Simulation summary

Q: What does r2SCAN give for the Zn_In–N_O center in bixbyite indium sesquioxide (Ia3̄, no. 206) (charge -1, C1 symmetry, atom: the defect's N, with 3 In and 1 Zn as neighbours)?
A: The largest wavenumber from the one-atom partial Hessian (rest of the lattice frozen) is 645 cm-1, the single-atom vibrational frequency along the axis of intermediate stiffness with all other atoms frozen is 483 cm-1 and the single-atom vibrational frequency in the softest direction with all other atoms frozen is 298 cm-1.

Q: What does ωB97M-V/SMD//B3LYP-D4 with no outer waters give for the complexation equilibrium [Cd(C₃H₂O₄)(H₂O)₆](aq) + C₃H₂O₄²⁻(aq) ⇌ [Cd(C₃H₂O₄)₂(H₂O)₃]²⁻(aq) + 3 H₂O (ligand, in any protonation state: malonate) (remark: this method missed its lab check; the method's mean absolute error on like measurements is 9.3 log units)?
A: The lg K for complex formation at 25 °C is 9.9 and the standard Gibbs energy of reaction (Δ_rG°) at 25 °C is -56.7 kJ/mol.

Task: estimate the RPBE//r²SCAN+rVV10 result for the ligand transfer F* + AlCl(CH3)2 → CH3* + AlFCl(CH3), which hands CH3 to a top Al atom (originally bonded to 2 O and 2 F; already with 2 CH3 in place of as many F) on fluorinated α-Al₂O₃(0001) with 10.2×10¹⁴ F/cm² (1.37 nm^2 surface supercell) (remark: not checked against measurements; a state may be metastable; the starting surface has a lower form).
Answer: reaction energy from the separated reactants to the separated products, in the surface's lowest form found 1.33 eV

Task: estimate the RPBE on r²SCAN geometries result for Wᵢ diffusion in niobium disilicide (P6₂22, no. 180) (remark: not checked against measurements).
Answer: migration barrier in all three dimensions 0.82 eV and dissolution energy of W at the rate-limiting saddle point (reference: bulk tungsten) 5.78 eV

Q: What does HSE06 give for interstitial hydrogen near the interface of amorphous SiO₂ on (2̄01) β-Ga₂O₃ (5.2 Å into the β-Ga2O3 from interface 2, bonded to 1 O at charge +1, bonded to 2 Ga at charge -1) (remark: one site in one model; shallow levels aren't counted; its depth differs with its charge)?
A: The lowest-formation-energy charge state, E_F at VBM of β-Ga₂O₃ is 1 e and the stable charge state at E_F = CBM of β-Ga₂O₃ is -1 e.

Q: What does RPBE on rescaled r²SCAN geometries give for a free-standing 2.25 nm thick (010) film of TiSi2 (Cmcm) (16 atomic layers, both faces Si-terminated and cut 1.99 Å above the next Ti layer) (remark: not checked against measurements)?
A: The per-atom excess energy E_exc vs. bulk (0 K, extra atoms vs. diamond Si) is 0.125 eV per atom and the nominal-area surface energy γ (0 K, excess atoms at the chemical potential of bulk Si in the diamond structure) is 1.56 J m-2.

Task: estimate the RPBE on rescaled r²SCAN geometries result for a freestanding 0.66 nm thick membrane with (112) surface orientation, made of niobium phosphide (I4₁md, no. 109) (asymmetric slab of 6 atomic layers, ordered O adlayer of 3.4 atoms/nm² on the Nb-terminated top surface, T = 300 K, transport along [11̄0]) (remark: not checked against measurements; for the clean film: functionals differ widely on its moments).
Answer: ballistic conductance relative to the clean film along the same crystal direction 0.567

Task: estimate the HSE06 result for the La_Hf defect in HZO (Pc, no. 7) (net magnetization 2 μB (q = +1), 1 μB (q = 0)) (remark: the same atoms are lower as another defect).
Answer: total mass-weighted distortion ΔQ (+1/0) 3.22 amu^½ Å and maximum atomic displacement between charge states +1 and 0 0.24 angstrom